Calculated properties

formula  space group  method  result
Nb2FeB2  #127  r²SCAN  density 7.65 g/cm³; energy above competing phases 19 meV/atom; cohesive energy 6.64 eV/atom; states at Fermi level 0.32 per eV per atom
Rb2TlH3S3  #8  a calculation of effective masses (r²SCAN on HSE06's structure, without spin-orbit coupling)  mean hole mass in r2SCAN 0.69 mₑ; density-of-states mass of the electrons 0.93 mₑ; electron mass in the lightest direction 0.33 mₑ; electron mass in the heaviest direction 17.54 mₑ; electrons' distance to the next band at their edge 1.17 eV; density-of-states mass of the holes 1.51 mₑ
SrMn2P2  #164  r²SCAN+rVV10, averaged at 300 K  mean hole mass 0.50 mₑ
SrMgZnTe  F-43m  r²SCAN+rVV10  volume 27.9 Å³ per atom
Pb3Bi2O3  #11  r²SCAN+rVV10  formation energy -0.88 eV per atom
RbUO3Cl  #11  r²SCAN  share of the lattice thermal conductivity that is tunnelling between modes in r2SCAN at 300 K 16 %; ratio of the best direction's lattice thermal conductivity to the worst's at 300 K by the Boltzmann equation in r2SCAN 5.85; lattice thermal conductivity in its worst direction at 300 K by the Boltzmann equation in r2SCAN 0.37 W/(m K); mean width of the phonons, as a share of their frequency, in r2SCAN at 300 K 5.4 %; lattice thermal conductivity in its best direction at 300 K by the Boltzmann equation in r2SCAN 2.15 W/(m K); free path beyond which half of the heat is carried at 300 K by the Boltzmann equation in r2SCAN 2.9 nm
Cs2Ga2As2O7  #44  r²SCAN+rVV10  net magnetic moment 0.00 μB per atom
NaAlBr4  I-42m  r²SCAN+rVV10  static dielectric constant 8.3